First-principles data

r2SCAN meta-GGA run on AgAu2Sn8 (C2/m) finished: interband part of Im ε(ω) at a photon energy of 3 eV = 11, interband part of Im ε(ω) at a photon energy of 5 eV = 3.1
r2SCAN meta-GGA run on TlAg2HgF8 (F222) finished: E(VB) − E(VB−1) in the spin channel of the valence-band maximum = 0.01 eV
r2SCAN meta-GGA run on Ni2Al2Si (P-3m1) finished: calculated electronic band gap = 0.0 eV
r2SCAN meta-GGA run on Ba2AgAu3Sn4 (P-4m2) finished: 5d-projected local density of states at the Fermi level per eV per barium atom = 0.43, 4d-projected local density of states at the Fermi level per eV per silver atom = 0.076, 5d-projected local density of states at the Fermi level per eV per gold atom = 0.11, 5s-projected local density of states at the Fermi level per eV per tin atom = 0.064, 5p-projected local density of states at the Fermi level per eV per tin atom = 0.54
r2SCAN meta-GGA run on AgGa2Al6 (C2/c) finished: unscreened Drude plasma energy = 5.77 eV, minimum unscreened plasma energy over polarizations = 5.51 eV, lowest volume plasmon energy Ep = 14.32 eV, plasmonic quality factor −ε1/ε2 at 633 nm = 1.3, solar absorptance αs (opaque) = 16 %, T_vis of a 10 nm film = 9 %
r2SCAN meta-GGA run on ZrAgB (R3m) finished: plasma frequency = 2.38 eV, square root of the mean-square Fermi velocity = 3.03 ×10⁵ m/s, interconnect figure of merit ρλ = 29.3 ×10⁻¹⁶ Ω m², ħω_p,min = 1.51 eV, largest principal plasma frequency = 2.71 eV, ρλ along the most favorable axis = 23.3 ×10⁻¹⁶ Ω m²
r2SCAN meta-GGA run on Ca3Co4P4 (I-43m) finished: average Bader volume of Ca = 12.7 Å^3, average Bader volume of Co = 12.2 Å^3, average Bader volume of P = 20.5 Å^3
r2SCAN meta-GGA run on YPd2Sn (P21/m) finished: hyperbolic spectral bandwidth Δ(ħω) = 0.00 eV, average interband ε₂ between 800 and 2500 nm = 27